Computed values

rhombohedral Sn2AsTe [R-3m] by r2SCAN+rVV10 => formation energy from the elements -0.2 eV/atom
orthorhombic indium monoselenide (InSe) [Pnnm] by r2SCAN+rVV10 => formation energy from the elements -0.6 eV/atom; vs measured: InSe (phase not stated): formation enthalpy = -118 kJ/mol (298.15 K)
trigonal BaCu2GeSe4 [P3121] by r2SCAN+rVV10 => formation energy from the elements -0.8 eV/atom
tetragonal Ag2Be17S18 [P-421m] by r2SCAN => formation energy from the elements -1.1 eV/atom
trigonal Zr7B2N6 [P-3m1] by r2SCAN => formation energy from the elements -1.7 eV/atom
cubic Ag7CuI8 [F-43m] by r2SCAN+rVV10 => formation energy from the elements -0.2 eV/atom
orthorhombic WAlAs [Fdd2] by HSEsol => formation energy from the elements -0.1 eV/atom
orthorhombic Li2CrO3 [Fddd] by r2SCAN+U => formation energy from the elements -2.2 eV/atom
trigonal HfTiMoC3 [P-3m1] by r2SCAN => formation energy from the elements -0.8 eV/atom
monoclinic CdZn2I6 [Pc] by r2SCAN+rVV10 => formation energy from the elements -0.7 eV/atom
rhombohedral Mo2Os2N [R-3m] by vdW-DF-cx => formation energy from the elements -0.3 eV/atom
tetragonal LiYAlVN4 [I-4] by r2SCAN => formation energy from the elements -1.3 eV/atom